DFT results

crystal & system & functional & remark & initial-state Zn 1s binding energy relative to the average for zinc in the defect-free film [eV] & ΔE_B(Zn 1s, initial state) with respect to the same site in the defect-free cell [eV] \\
\hline
amorphous InGaZnO4 of low density (5.53 g/cm³) & Zn atom (bonded to 4 O; 3.72 Å from the defect) at an O vacancy (charge 0; the missing O was bonded to 1 Ga and 3 Zn; nearest metals Zn at 1.7 Å, Ga at 1.8 Å, Zn at 2.2 Å, Zn at 3.3 Å and Zn at 3.5 Å) & r2SCAN & not checked against measurements; a learned potential made the glass; with the core hole its sign may differ & -0.25 & -0.01 \\
amorphous In-Ga-Zn oxide (In:Ga:Zn = 1:3:6) & Zn atom (bonded to 3 O; to 4 O without the defect; 2.88 Å from the defect) at interstitial H (charge -1; as a hydroxyl; nearest metals Zn at 2.5 Å, Ga at 2.5 Å, In at 2.6 Å, Zn at 2.6 Å and Zn at 2.9 Å) & r2SCAN & not checked against measurements; a learned potential made the glass; metals trap two of the electrons, and in HSE06 such forms are almost never as stable as charge +1; includes a lasting rearrangement of the glass; without the cell's charged background, about 0.2 eV higher per unit of positive charge; with the core hole its sign may differ & 0.63 & 0.72 \\
non-crystalline In–Ga–Zn oxide with [In]:[Ga]:[Zn] = 4:2:3 & Zn atom (with a share of the trapped electrons; neighbours O at 1.86, 2.00 and 2.21 Å; nearest metal In at 2.60 Å; 1.64 Å from the defect) at an O vacancy holding one H (charge -1; as H on metal; the missing O was bonded to 1 In, 1 Ga and 2 Zn; nearest metals Zn at 1.6 Å, In at 2.0 Å, In at 2.2 Å, Zn at 2.3 Å and Ga at 3.0 Å) & r2SCAN & not checked against measurements; a learned potential made the glass; it may ionize in a larger cell; metals trap two of the electrons, and in HSE06 such forms are almost never as stable as charge +1; without the cell's charged background, about 0.2 eV higher per unit of positive charge; with the core hole its sign may differ & 0.99 & 0.91 \\
amorphous ternary oxide containing indium and zinc in a mole ratio of 1 to 3 & Zn atom (neighbours O at 1.94, 1.98 and 2.01 Å; H at 1.64 Å; nearest metal Zn at 2.90 Å; 1.64 Å from the defect) at an O vacancy holding one H (charge +1; as H on metal; the missing O was bonded to 2 In and 1 Zn; nearest metals Zn at 1.8 Å, In at 2.1 Å, Zn at 2.7 Å, In at 2.7 Å and Zn at 2.9 Å) & r2SCAN & not checked against measurements; a learned potential made the glass; includes a lasting rearrangement of the glass; without the cell's charged background, about 0.2 eV higher per unit of positive charge; with the core hole its sign may differ & 0.52 & 0.95 \\
non-crystalline In–Ga–Zn oxide with [In]:[Ga]:[Zn] = 1:3:2 & Zn atom (bonded to 4 O; 3.32 Å from the defect) at interstitial H (charge -1; as H on metal; nearest metals Zn at 1.7 Å, In at 1.8 Å, Ga at 2.8 Å, In at 3.2 Å and Zn at 3.2 Å) & r2SCAN & not checked against measurements; a learned potential made the glass; the structure isn't a minimum in HSE06; usually not the lowest form at this charge; without the cell's charged background, about 0.2 eV higher per unit of positive charge; with the core hole its sign may differ & 0.26 & 0.08 \\
non-crystalline In–Ga–Zn oxide with [In]:[Ga]:[Zn] = 1:1:2 & Zn atom (bonded to 4 O; 3.77 Å from the defect) at an O vacancy (charge +2; the missing O was bonded to 1 Ga and 2 Zn; nearest metals Zn at 1.9 Å, Zn at 2.1 Å, Ga at 2.6 Å, Ga at 3.1 Å and Zn at 3.2 Å) & r2SCAN & not checked against measurements; a learned potential made the glass; without the cell's charged background, about 0.2 eV higher per unit of positive charge; with the core hole its sign may differ & 0.31 & 0.07 \\
non-crystalline In–Ga–Zn oxide with [In]:[Ga]:[Zn] = 3:1:2 & Zn atom (bonded to 5 O; to 6 O without the defect; 3.11 Å from the defect) at interstitial H (charge -1; as a hydroxyl; nearest metals Zn at 2.5 Å, Ga at 2.9 Å, In at 2.9 Å, Ga at 2.9 Å and In at 3.0 Å) & r2SCAN & not checked against measurements; a learned potential made the glass; it may ionize in a larger cell; metals trap two of the electrons, and in HSE06 such forms are almost never as stable as charge +1; without the cell's charged background, about 0.2 eV higher per unit of positive charge; with the core hole its sign may differ & 0.00 & 0.34 \\
non-crystalline In–Ga–Zn oxide with [In]:[Ga]:[Zn] = 1:1:4 & Zn atom (bonded to 5 O; 3.52 Å from the defect) at an O vacancy holding one H (charge -1; as H on metal; the missing O was bonded to 4 Zn; nearest metals Zn at 1.5 Å, Zn at 1.7 Å, In at 2.1 Å, Zn at 2.7 Å and Zn at 3.3 Å) & r2SCAN & not checked against measurements; a learned potential made the glass; it may ionize in a larger cell; metals trap two of the electrons, and in HSE06 such forms are almost never as stable as charge +1; without the cell's charged background, about 0.2 eV higher per unit of positive charge; with the core hole its sign may differ & -0.33 & 0.13 \\
amorphous ternary oxide containing indium and zinc in a mole ratio of 2 to 1 & Zn atom (bonded to 4 O; 3.89 Å from the defect) at an O vacancy holding one H (charge +1; as H on metal; the missing O was bonded to 3 In and 1 Zn; nearest metals Zn at 1.8 Å, In at 2.1 Å, In at 2.3 Å, In at 2.6 Å and In at 3.4 Å) & r2SCAN & not checked against measurements; a learned potential made the glass; without the cell's charged background, about 0.2 eV higher per unit of positive charge; with the core hole its sign may differ & 0.31 & -0.02 \\
non-crystalline In–Ga–Zn oxide with [In]:[Ga]:[Zn] = 2:1:1 & Zn atom (bonded to 4 O; 3.62 Å from the defect) at an O vacancy (charge 0; the missing O was bonded to 1 In and 2 Ga; nearest metals In at 1.5 Å, Ga at 1.7 Å, Ga at 2.8 Å, Zn at 3.2 Å and Zn at 3.3 Å) & r2SCAN & not checked against measurements; a learned potential made the glass; with the core hole its sign may differ & 0.10 & 0.10 \\
non-crystalline In–Ga–Zn oxide with [In]:[Ga]:[Zn] = 2:2:1 & Zn atom (bonded to 5 O; 2.79 Å from the defect) at interstitial H (charge +1; as a hydroxyl; nearest metals Zn at 2.4 Å, In at 2.6 Å, In at 2.7 Å, Zn at 2.8 Å and Ga at 2.9 Å) & r2SCAN & not checked against measurements; a learned potential made the glass; without the cell's charged background, about 0.2 eV higher per unit of positive charge; with the core hole its sign may differ & 0.27 & -0.10 \\
non-crystalline In–Ga–Zn oxide with [In]:[Ga]:[Zn] = 2:1:2 & Zn atom (bonded to 5 O; 2.95 Å from the defect) at an O vacancy holding one H (charge +1; as H on metal; the missing O was bonded to 2 Ga and 1 Zn; nearest metals Ga at 1.8 Å, Zn at 2.1 Å, Ga at 2.3 Å, Zn at 2.9 Å and In at 3.2 Å) & r2SCAN & not checked against measurements; a learned potential made the glass; without the cell's charged background, about 0.2 eV higher per unit of positive charge; with the core hole its sign may differ & 0.12 & -0.19 \\